Calculated properties

revPBE gives LuS (P6$_{3}$mc, #186) an electronic DOS in a window of about ±0.2 eV centered on the Fermi energy of 1.482 states/eV per atom and an average v$_{F}$ of 1.991 10⁵ m/s.

r2SCAN meta-GGA gives NbW$_{2}$PdSi$_{5}$ (Cm, #8) an electronic DOS in a window of about ±0.2 eV centered on the Fermi energy of 0.413 states/eV per atom.

DFT (PBEsol) gives Ti$_{2}$Mo$_{2}$CN (I-4m2, #119) an electronic DOS in a window of about ±0.2 eV centered on the Fermi energy of 0.801 states/eV per atom.

SCAN gives CoAuCu2Sn4 (P2/m) (-3% biaxial strain in the (001) plane) an electronic DOS in a window of about ±0.2 eV centered on the Fermi energy of 0.445 states/eV per atom.

r2SCAN meta-GGA predicts that TiSnTe$_{4}$ (P3m1, #156) (at 1.5 GPa) has an electronic DOS in a window of about ±0.2 eV centered on the Fermi energy of 0.473 states/eV per atom.

DFT (PBEsol) predicts that GaBAs2 (P3m1) (on the lattice of GaBP2) has an electronic DOS in a window of about ±0.2 eV centered on the Fermi energy of 0.101 states/eV per atom, an isotropic shear modulus μ (Hill approximation) of 49.28 GPa, a Young's modulus (Voigt–Reuss–Hill average) of 133.8 GPa, a single-crystal elastic constant C11 of 219.0 GPa, a single-crystal elastic constant C12 of 127.9 GPa and a single-crystal elastic constant C13 of 92.35 GPa.

SCAN gives RuPt$_{2}$Ni (P4/mmm, #123) ([110] axis strained uniaxially by -2.4%) an electronic DOS in a window of about ±0.2 eV centered on the Fermi energy of 1.310 states/eV per atom, a strain energy of 11.83 meV/atom and a uniaxial stress (+ tensile, − compressive) of -12.09 GPa.

r2SCAN meta-GGA predicts that C15 ZrW$_{2}$ has an electronic DOS in a window of about ±0.2 eV centered on the Fermi energy of 0.419 states/eV per atom.